Mg4NiCu3 (P4/mmm) by DFT (r2SCAN) => volume-normalised absorption cross-section of a small spherical particle in water over 400–700 nm 14 μm²/μm³, volume-normalised absorption cross-section of a small spherical particle in water over 700–1350 nm 3.9 μm²/μm³